First-principles data

PBE run on TaNbO5 (Pm), ε_[100] = -0.75%, uniaxial finished: elastic strain energy = 0.636 meV per atom, applied uniaxial stress (σ > 0 for tension) = -1.723 GPa
PBE run on ordered Sc0.5In0.5N (P4/mmm), ε_[001] = -0.75%, uniaxial finished: elastic strain energy = 0.492 meV per atom, applied uniaxial stress (σ > 0 for tension) = -1.614 GPa
r2SCAN+rVV10 run on CrZrCN (R3m), -1.5% (0001) biaxial strain, out-of-plane dimension fixed (remark: not the ground state; doubtful) finished: elastic strain energy = 9.987 meV per atom, average in-plane stress (tensile positive) = -9.683 GPa
PET-OMAD-S+D3(BJ) (machine-learned potential) run on ordered Hf0.75Zr0.25O2 (Pmm2), +2.25% (100) biaxial strain, out-of-plane dimension fixed finished: elastic strain energy = 13.19 meV per atom, average in-plane stress (tensile positive) = 8.293 GPa
PBE run on thortveitite-type yttrium disilicate, ε_[001] = +0.5%, uniaxial finished: elastic strain energy = 0.112 meV per atom, applied uniaxial stress (σ > 0 for tension) = 0.594 GPa
SevenNet-l3i5 (machine-learned potential) run on IrCo5 (Amm2), (100) plane strained biaxially by +1% finished: elastic strain energy = 2.781 meV per atom, average in-plane stress (tensile positive) = 3.708 GPa
PBEsol run on ordered Ga0.5Al0.5N (P3m1), (0001) plane strained biaxially by -0.5% finished: elastic strain energy = 0.761 meV per atom, average in-plane stress (tensile positive) = -2.250 GPa
PET-OMat-S (machine-learned potential) run on HfZrO4 (P-4m2), +4.5% shear strain between [001] and [110] finished: elastic strain energy = 1.099 meV per atom, τ_shear = 0.687 GPa
MACE-MPA-0 (machine-learned potential) run on TaN (P-62m), +1.6% uniaxial strain along [0001], other dimensions held finished: elastic strain energy = 4.303 meV per atom, applied uniaxial stress (σ > 0 for tension) = 7.454 GPa
PET-OMat-S+D3(BJ) (machine-learned potential) run on H4MgZnO4 (C2/m), ε_[010] = +1.5%, uniaxial finished: elastic strain energy = 0.752 meV per atom, applied uniaxial stress (σ > 0 for tension) = 1.979 GPa
PET-OMat-S (machine-learned potential) run on chalcopyrite silver indium selenide, (001) plane strained biaxially by +2% finished: elastic strain energy = 2.887 meV per atom, average in-plane stress (tensile positive) = 0.767 GPa
PET-OMat-S (machine-learned potential) run on InGaPSb (P3m1), +2.4% biaxial strain in the (0001) plane finished: elastic strain energy = 11.03 meV per atom, average in-plane stress (tensile positive) = 2.489 GPa
PBE+D3(BJ) run on Cd2SSe (P3m1), +3% uniaxial strain along [0001] finished: elastic strain energy = 4.561 meV per atom, applied uniaxial stress (σ > 0 for tension) = 1.901 GPa
PET-OMat-S+D3(BJ) (machine-learned potential) run on zinc silicon nitride (R3m), (0001) plane strained biaxially by -2.4% finished: elastic strain energy = 15.47 meV per atom, average in-plane stress (tensile positive) = -10.09 GPa
MEAM (force field) run on Co5Cu (P-62m), +3.6% uniaxial strain along [1-100] finished: elastic strain energy = 9.186 meV per atom, applied uniaxial stress (σ > 0 for tension) = 6.916 GPa
PBE+D3(BJ) run on strontium stannate (Imma), +1.5% (001) biaxial strain, out-of-plane dimension fixed finished: elastic strain energy = 5.528 meV per atom, average in-plane stress (tensile positive) = 4.118 GPa